DFT results

Crystal; Symmetry; Case; Method; Vacuum work function [eV]
Ni3Cd2Ga2(001) surface; I4/mmm; no spin; r²SCAN; 4.0
WIr6; P63/m; (0001) surface; r²SCAN; 5.5
PaPt5Si(112) surface; P4/mmm; -; r²SCAN; 4.7
La2ON(210) surface; P4/mmm; -; r²SCAN; 2.2
CaPaSb2(001) surface; I4_1/amd; -; r²SCAN; 3.9
ScPt2Zn(331) surface; Fm-3m; -; r²SCAN; 4.3
YPd4AgHg; I-4m2; (112) surface; r²SCAN; 4.4
Mg13Cd4Al12(310) surface; I-43m; -; r²SCAN; 4.0
Fe6AlGe(112) surface; P4/mmm; -; r²SCAN; 4.7
Zr8N9; P-3m1; (0001) surface; r²SCAN; 5.6
ZrGa2Si(021) surface; Cmcm; -; r²SCAN; 4.3
Fe7Al(100) surface; I4/mmm; -; r²SCAN; 4.8
Ti3SnN2(10-12) surface; P6_3/mmc; -; r²SCAN; 3.5
ZrPdAu2; Pmmn; (101) surface; r²SCAN; 4.8
Cu2SeS(100) surface; I-42d; -; r²SCAN; 5.8
Ni2SnAs(010) surface; Pbcm; no spin; r2SCAN+rVV10; 4.8